Calculated properties

Calculations on Li2NaSi (I4/mmm) with PBE+D3 yield an electronic DOS in a window of about ±0.4 eV centered on the Fermi energy of 0.453 states/eV per atom.
With LDA (VWN), we obtain for orthorhombic HfTiZr2N4 (No. 25) ((1,1) superlattice) an electronic DOS in a window of about ±0.4 eV centered on the Fermi energy of 0.293 states/eV per atom.